Calculated properties

Formula & Symmetry & Case & Theory & V/N [Å^3/atom] \\
\hline
In4As3Sb & Amm2 & - & PBEsol & 29.8 \\
VRhSn & F-43m & - & LDA & 17.4 \\
CaMgZn & I4mm & - & r²SCAN & 24.0 \\
In2CoNiSb2 & R3m & biaxial ε_∥ = +0.5%, (10-10) plane & HSE06 & 19.5 \\
Sc3Y2GaN6 & P-6m2 & - & OFR2 & 14.3 \\
HfAuIn & F-43m & - & PBEsol & 21.7 \\
Pb2Sn2HgS5 & Cm & biaxial ε_∥ = -0.75%, (010) plane & HSE06 & 25.8 \\
K4GaI5 & I4 & - & PBEsol & 41.2 \\
InSe (indium(II) selenide) & Pnnm & - & PET-OMAD-S (machine-learned potential) & 25.6 \\
InAl2BP4 & R3m & at 8 GPa & r²SCAN & 18.1 \\
InAl2N3 & P3m1 & pressurized to 1.5 GPa & LDA & 11.7 \\
Pb4GeSn3 & Cmm2 & - & PBEsol & 36.4 \\